[r²SCAN on a learned potential's paths] Ge₂Sc₅Te₂ [#64], Scᵢ diffusion, path: the easiest: activation energy for migration = 0.61 eV
[HSE] hexagonal lanthanum oxide [#164], Znᵢ diffusion, q=0: 2D migration barrier in the (0 0 1) plane = 0.71 eV
[r²SCAN] rutile titanium dioxide [#136], diffusion of Ti-site Sn via Ti vacancies, q=-4: migration barrier along [0 0 1] = 2.23 eV, energy of the highest saddle point for an impurity jump = 2.23 eV, upper limit on E_mig for 3D diffusion = 2.38 eV
[r²SCAN on a learned potential's paths] orthorhombic lanthanum lutetium oxide, vacancy-mediated La self-diffusion, ion charge: 3, path: the easiest: activation energy for migration = 3.23 eV